Within r²SCAN+rVV10, the band of the symmetric N-H stretch of weakly hydrogen-bonded NH2 bonded to Al (4 modes per cell) at the reacting site after the step N-H* + MoO2Cl2 → N-MoO2Cl* + HCl on AlN(10-10), with one NH2 on each top Al and one H on each top N (0.9 nm² cell) (remark: the product may have lower forms; rough for a hydrogen-bonded group) is found to have an anharmonic wavenumber (Morse estimate) of 3275 cm-1.